Formula & Space group & Case & Functional & Remark & Result \\
\hline
tetragonal Ca₄LaSe₅ & #139 & (100) slab, d_slab = 8.3 Å & r2SCAN & doubtful & density of states within about 0.2 eV of the Fermi energy 0.294 states/eV per atom \\
michenerite (PdBiTe) & - & (001) slab, d_slab = 10.0 Å & vdW-DF3-opt1 & - & density of states within about 0.2 eV of the Fermi energy 0.454 states/eV per atom \\
Heusler ScPd₂Ga & - & (110) slab, d_slab = 20.0 Å & LDA (VWN) & - & density of states within about 0.2 eV of the Fermi energy 0.537 states/eV per atom \\
trigonal Fe₃Co₂Pt & #164 & - & r2SCAN & - & density of states within about 0.2 eV of the Fermi energy 0.906 states/eV per atom; spin polarization P close to the Fermi level -69.60 %; Hill-averaged shear modulus GH 64.40 GPa; Young's modulus (Voigt–Reuss–Hill average) 174.2 GPa; C11 311.5 GPa; C12 130.9 GPa \\
cubic NbW & #227 & - & PBEsol & - & density of states within about 0.2 eV of the Fermi energy 0.620 states/eV per atom; ⟨vF⟩ 7.633 10⁵ m/s \\
MgCu2Zn4 & R-3m & - & LDA & - & density of states within about 0.2 eV of the Fermi energy 0.196 states/eV per atom \\
tetragonal Sc₂Cu₂Bi & #127 & (101) slab, d_slab = 5.0 Å & PBEsol & - & density of states within about 0.2 eV of the Fermi energy 0.970 states/eV per atom \\
Heusler ScCu2Ga & Fm-3m & (110) surface, 4.3 Å film & HSE06 & - & density of states within about 0.2 eV of the Fermi energy 0.319 states/eV per atom \\
tetragonal Rh₅CuAl₄ & #123 & - & PBEsol & - & density of states within about 0.2 eV of the Fermi energy 0.307 states/eV per atom; Hill-averaged shear modulus GH 107.7 GPa; Young's modulus (Voigt–Reuss–Hill average) 276.4 GPa; C11 334.0 GPa; C12 150.4 GPa; C13 154.0 GPa \\
IrSn₄ & - & film with its surfaces parallel to the (100) planes, approximately 13 Å thick, with Ge on the outermost Sn sites & r2SCAN & - & density of states within about 0.2 eV of the Fermi energy 0.405 states/eV per atom \\
trigonal MgIn₆Sn₂ & #164 & (0001) slab, d_slab = 9.9 Å & r2SCAN & doubtful & density of states within about 0.2 eV of the Fermi energy 0.583 states/eV per atom \\
cubic SrLaAuGe & #216 & (110) slab, d_slab = 7.9 Å & r2SCAN & - & density of states within about 0.2 eV of the Fermi energy 0.205 states/eV per atom \\
trigonal V₃WAl₂C₂ & #156 & (112̄0) slab, d_slab = 4.4 Å & PBEsol & - & density of states within about 0.2 eV of the Fermi energy 0.561 states/eV per atom \\
Mn3Ir & Pm-3m & (111) surface, 4.1 Å film & r2SCAN & - & density of states within about 0.2 eV of the Fermi energy 0.528 states/eV per atom; spin polarization P close to the Fermi level -27.16 %; maximum local spin moment 4.189 μ_B \\
Fe4Pt3Pd2 & C2/m & - & r2SCAN+rVV10 & - & density of states within about 0.2 eV of the Fermi energy 0.646 states/eV per atom; spin polarization P close to the Fermi level -63.72 %; maximum local spin moment 3.328 μ_B \\
AuZn & P213 & (001) surface, 10.0 Å film & PBEsol & - & density of states within about 0.2 eV of the Fermi energy 0.299 states/eV per atom \\